Calculated properties

intermetallic La2Ni4In5 (Fmmm, orthorhombic)
functional: DFT (r2SCAN)
absorptive part of the interband relative permittivity at 0.5 eV: 99
absorptive part of the interband relative permittivity at 0.75 eV: 57
absorptive part of the interband relative permittivity at 1 eV: 32
absorptive part of the interband relative permittivity at 1.25 eV: 25
absorptive part of the interband relative permittivity at 1.5 eV: 21
absorptive part of the interband relative permittivity at 2 eV: 14

intermetallic CaV2Ir2 (I4/mmm, tetragonal)
functional: DFT (r2SCAN)
absorptive part of the interband relative permittivity at 0.5 eV: 65
absorptive part of the interband relative permittivity at 0.75 eV: 50
absorptive part of the interband relative permittivity at 1 eV: 40
absorptive part of the interband relative permittivity at 1.25 eV: 25
absorptive part of the interband relative permittivity at 1.5 eV: 21
absorptive part of the interband relative permittivity at 2 eV: 18

intermetallic Co4ZnGa11 (P2/m, monoclinic)
functional: DFT (r2SCAN)
absorptive part of the interband relative permittivity at 0.5 eV: 18
absorptive part of the interband relative permittivity at 0.75 eV: 22
absorptive part of the interband relative permittivity at 1 eV: 21
absorptive part of the interband relative permittivity at 1.25 eV: 14
absorptive part of the interband relative permittivity at 1.5 eV: 14
absorptive part of the interband relative permittivity at 2 eV: 19

intermetallic Hf3Pd3Al2 (P6_3/mcm, hexagonal)
functional: DFT (r2SCAN)
absorptive part of the interband relative permittivity at 3 eV: 12
absorptive part of the interband relative permittivity at 5 eV: 10